BEEF-vdW on rescaled rev-vdW-DF2 geometries gives substitutional I on one Al site 2.9 Å below the Al-terminated NiAl(100) surface (remark: the same calculation in rev-vdW-DF2 missed its lab check on pure metals; the clean slab may be magnetic) a substitution energy (I taken from gaseous HI minus ½ H2, Al returned to solid Al) of 4.50 eV.
r2SCAN+rVV10 on rescaled rev-vdW-DF2 geometries gives B in place of one Rh atom 4.3 Å below the Rh(111) surface (B relaxes off the site) (remark: the same calculation in rev-vdW-DF2 missed its lab check on pure metals; the slab may have a lower magnetic state) a substitution energy (B taken from gaseous BH3 minus 3/2 H2, Rh returned to solid Rh) of 0.26 eV.
rev-vdW-DF2 predicts that substitutional Ti on one Si site 2.5 Å below the Si-terminated (112) surface of tetragonal MoSi2 (remark: this method missed its lab check on pure metals) has a substitution energy (Ti taken from solid Ti, Si returned to solid Si) of 0.17 eV and a segregation energy (from the like site 4.4 Å deep, negative if this site is favored) of -0.40 eV.
rev-vdW-DF2 gives one aluminum atom incorporated substitutionally on the silicon sublattice of TiSi2 (C54 phase) 4.6 Å below the Si/Ti-terminated (131) surface (axes a < b < c) (remark: this method missed its lab check on pure metals) a substitution energy (Al taken from solid Al, Si returned to solid Si) of 0.40 eV.
RPBE on rescaled rev-vdW-DF2 geometries gives the NiSi(111) slab with one Al atom substituted at the Si site 0.3 Å below its Ni/Si-terminated surface (axes b < a < c) (remark: the same calculation in rev-vdW-DF2 missed its lab check on pure metals) a substitution energy (Al taken from solid Al, Si returned to solid Si) of -0.14 eV and a segregation energy (from the like site 4.9 Å deep, negative if this site is favored) of -0.04 eV.
RPBE on rescaled rev-vdW-DF2 geometries predicts that the CoSi(100) slab with one Cl atom substituted at the Si site 0.6 Å below its Co/Si-terminated surface (Cl relaxes off the site) (remark: the same calculation in rev-vdW-DF2 missed its lab check on pure metals; the clean slab may be magnetic) has a substitution energy (Cl taken from gaseous HCl minus ½ H2, Si returned to solid Si) of 1.58 eV.
rev-vdW-DF2 gives O substituting for one Ru atom in the top layer of the Al/Ru-terminated RuAl(110) surface (O relaxes off the site) (remark: this method missed its lab check on pure metals; metastable, as the impurity lies lower away from the site) a substitution energy (O taken from gaseous H2O minus H2, Ru returned to solid Ru) of -0.29 eV and a segregation energy (from the like site 4.2 Å deep, negative if this site is favored) of -2.61 eV.
RPBE on rescaled rev-vdW-DF2 geometries predicts that Pt in place of one Si atom 2.7 Å below the Si-terminated IrSi(011) surface (axes b < a < c) (remark: the same calculation in rev-vdW-DF2 missed its lab check on pure metals) has a substitution energy (Pt taken from solid Pt, Si returned to solid Si) of 3.04 eV.